DFT results

Ta2NbTe6 [C2/m], no spin; r2SCAN+rVV10; formation energy per atom -0.47 eV/atom
MgInF5 [C2/c, No. 15]; r2SCAN meta-GGA; formation energy per atom -3.24 eV/atom
cotunnite-type TiO2 [Pnma]; r2SCAN meta-GGA; formation energy per atom -3.06 eV/atom [experiment: TiO2 (phase not stated): formation enthalpy = -3.246 eV/atom (298.15 K)]
Li3ZnAl2 [I4_1/amd, No. 141]; r2SCAN meta-GGA; formation energy per atom -0.24 eV/atom
NaBaB12 [Fm-3m, No. 225]; r2SCAN meta-GGA; formation energy per atom -0.29 eV/atom
Fe5Co [P-3m1, No. 164]; r2SCAN meta-GGA; formation energy per atom -0.08 eV/atom
SrCdSnSe4 [Ama2, No. 40]; r2SCAN+rVV10; formation energy per atom -1.08 eV/atom
silicon monoselenide [Pnma, No. 62]; r2SCAN+D4; formation energy per atom 0.01 eV/atom
orthorhombic calcium titanate [Pnma, No. 62]; r2SCAN meta-GGA; formation energy per atom -3.46 eV/atom [experiment: formation enthalpy = -397.4 kcal/mol, or -3.447 eV/atom]
Nd2RhCu [P21/m]; r2SCAN meta-GGA; formation energy per atom -0.50 eV/atom
ScNbPd2Sn2 [R3m, No. 160]; r2SCAN meta-GGA; formation energy per atom -0.66 eV/atom
Hf3Cu4Si2 [P-62m]; r2SCAN meta-GGA; formation energy per atom -0.53 eV/atom
Mn5(AsO4)3Cl [P6_3/m, No. 176]; r2SCAN+U; formation energy per atom -1.81 eV/atom
Y3Cu2Ga [P-3m1]; r2SCAN meta-GGA; formation energy per atom -0.37 eV/atom
SrFeTeO6 [C2, No. 5]; r2SCAN meta-GGA; formation energy per atom -1.80 eV/atom
BiInO3 [Pcca]; HSE06 hybrid DFT; formation energy per atom -1.31 eV/atom